formula	symmetry	case	functional	remark	result
YGaPbSi	No. 123	-	DFT-HSE06	doubtful: the k-mesh, or the interpolation on it, may be too coarse	near-Fermi-level density of states (DOS, window half-width ≈ 0.2 eV) 0.401 states/eV per atom
Co3CuAl3	R3m	-	DFT (LDA)	-	near-Fermi-level density of states (DOS, window half-width ≈ 0.2 eV) 0.786 states/eV per atom; spin polarization near EF -36.92 %; max. atomic spin moment ms 1.547 μ_B
Y4Pt3Ga	No. 25	under biaxial strain of +2% in the (001) plane, other dimensions fixed	HISS+SOC	-	near-Fermi-level density of states (DOS, window half-width ≈ 0.2 eV) 0.541 states/eV per atom; energy relative to the unstrained structure 11.37 meV atom⁻¹; mean in-plane stress (negative in compression) 3.757 GPa
Mo4Pt5Pd	P4/mmm	-	MS1	-	near-Fermi-level density of states (DOS, window half-width ≈ 0.2 eV) 0.801 states/eV per atom
Sr2Au4AgSn3	No. 115	-	v2-sregTM	-	near-Fermi-level density of states (DOS, window half-width ≈ 0.2 eV) 0.364 states/eV per atom
arsenic(II) sulfide (AsS)	No. 194	-	rev-vdW-DF2	-	near-Fermi-level density of states (DOS, window half-width ≈ 0.2 eV) 0.470 states/eV per atom; mean Fermi speed 8.746 10⁵ m/s; energy per atom referenced to the C2/c structure 347.7 meV atom⁻¹
CaLaPd2As2	No. 164	(0001) biaxial strain, ε = -2.25%	DFT-r2SCAN	-	near-Fermi-level density of states (DOS, window half-width ≈ 0.2 eV) 0.218 states/eV per atom; energy relative to the unstrained structure 18.34 meV atom⁻¹; mean in-plane stress (negative in compression) -6.156 GPa
CaAu5Si2	No. 71	uniaxial strain ∥ [010]: +1%	DFT-HSE06	-	near-Fermi-level density of states (DOS, window half-width ≈ 0.2 eV) 0.260 states/eV per atom